We ran DFT-PBEsol on CdSrLi2P2 in Pmc21 and found that its magnetic moment is 0.0 μB/atom.
When Cu5Rb4O10 in C2/m is calculated with DFT-r2SCAN, the magnetic moment is 0.1 μB/atom.